{"formula": "Nb2VW", "sg": "Fm-3m", "xc": "r2SCAN", "Nb-4d N(EF) per eV per Nb atom": 0.77, "V-3d N(EF) per eV per V atom": 1.10, "W-5d N(EF) per eV per W atom": 0.51}
{"formula": "AgTaS3", "sg": "Cmcm", "xc": "r2SCAN", "Ag-4d N(EF) per eV per Ag atom": 0.006, "Ta-5d N(EF) per eV per Ta atom": 0.021, "S-3p N(EF) per eV per S atom": 0.009}
{"formula": "hexagonal Pd3Au3InAl2", "sg": "P-62m, hexagonal", "xc": "r2SCAN", "Pd-4d N(EF) per eV per Pd atom": 0.16, "Au-5d N(EF) per eV per Au atom": 0.050, "In-5s N(EF) per eV per In atom": 0.063, "In-5p N(EF) per eV per In atom": 0.21, "Al-3p N(EF) per eV per Al atom": 0.29}
{"formula": "monoclinic Cs3Y2PaSe6", "sg": "C2/m, monoclinic", "xc": "r2SCAN+rVV10", "Y-4d N(EF) per eV per Y atom": 0.84, "Pa-6d N(EF) per eV per Pa atom": 0.59, "Pa-5f N(EF) per eV per Pa atom": 2.56, "Se-4p N(EF) per eV per Se atom": 0.054}
{"formula": "tetragonal LaGaSi", "sg": "I41md, tetragonal", "xc": "r2SCAN", "La-5d N(EF) per eV per La atom": 0.36, "La-4f N(EF) per eV per La atom": 0.071, "Ga-4s N(EF) per eV per Ga atom": 0.060, "Ga-4p N(EF) per eV per Ga atom": 0.11, "Si-3p N(EF) per eV per Si atom": 0.099}
{"formula": "orthorhombic CrPuS3", "sg": "Pnma, orthorhombic", "xc": "r2SCAN", "Cr-3d N(EF) per eV per Cr atom": 0.009, "Pu-6d N(EF) per eV per Pu atom": 0.022, "Pu-5f N(EF) per eV per Pu atom": 0.31, "S-3p N(EF) per eV per S atom": 0.014}
{"formula": "Sr2Pd3GaSi4", "sg": "P-4m2", "xc": "r2SCAN", "Sr-4d N(EF) per eV per Sr atom": 0.33, "Pd-4d N(EF) per eV per Pd atom": 0.20, "Ga-4s N(EF) per eV per Ga atom": 0.053, "Ga-4p N(EF) per eV per Ga atom": 0.14, "Si-3p N(EF) per eV per Si atom": 0.39}
{"formula": "tetragonal LaRh3As", "sg": "I4mm, tetragonal", "xc": "r2SCAN", "La-5d N(EF) per eV per La atom": 0.20, "La-4f N(EF) per eV per La atom": 0.066, "Rh-4d N(EF) per eV per Rh atom": 0.61, "As-4s N(EF) per eV per As atom": 0.039, "As-4p N(EF) per eV per As atom": 0.25}